Calculated properties

With r²SCAN+rVV10, we obtain for CH3COOH adsorbed on bare Ti(0001) (coverage 0.84 × 10¹⁴ cm⁻², molecular state) (remark: the slab's magnetism is unchecked; the slab's magnetism is probably much exaggerated; at best metastable, as a reacted form is lower in r2SCAN+rVV10) a ΔWF on adsorption of -0.53 eV and an absolute Hirshfeld spin moment of the adsorbate of 0.21 μB.
With rev-vdW-DF2, we obtain for Ti(CH3CH(CH3)O) adsorbed on Si/Ti-terminated Ti5Si3(0001) (remark: the program warned about an electronic state) a ΔΦ_ads at an area of 1.44 nm² per adsorbate of -0.71 eV and a maximum harmonic vibrational wavenumber of the adsorbate of 3016 cm⁻¹.